{"formula": "CH3CH(CH2)OH* → CH3CH(CH)OH* + H* on Rh(111)", "xc": "r2SCAN+rVV10//rev-vdW-DF2", "remark": "not checked against measurements; the slab's lower magnetic state isn't used", "surface reaction energy ΔE, each adsorbate in its own cell [eV]": -0.28}
{"formula": "gas-phase DEA channel Cd(OH)2 + e⁻ → Cd(OH) + OH⁻", "xc": "r2SCAN-D4//ωB97X-D3(BJ)", "remark": "not checked against measurements", "0 K thermochemical threshold energy [eV]": 1.75}